Calculated properties

Calculations on a Si-for-Al substitution complexed with a Ti-for-Al substitution in wurtzite AlN (charge +1, spin 1/2, about C1 symmetry, nucleus: Al with 4 N at 1.87 to 1.95 Å, 3.17 Å from the atom with the most spin) with HSE06 (remark: the isotropic part lacks core polarization) yield a principal ²⁷Al hyperfine coupling of smallest magnitude of 10.6 MHz, an aluminum-27 A-tensor principal value ranked second by magnitude of 11.5 MHz and a largest-magnitude principal component of A(²⁷Al) of 14.5 MHz.

With HSE06, we obtain for a Ga-for-Al substitution complexed with a H interstitial defect in α-Al2O3 (R-3c) (charge 0, spin 1/2, about C3 symmetry, nucleus: Al with 6 O at 1.89 to 1.96 Å and 1 H at 1.96 Å, 1.96 Å from the atom with the most spin) (remark: this charge is never the stable one; the isotropic part lacks core polarization) a principal ²⁷Al hyperfine coupling of smallest magnitude of -21.7 MHz, an aluminum-27 A-tensor principal value ranked second by magnitude of -27.7 MHz and a largest-magnitude principal component of A(²⁷Al) of -27.7 MHz.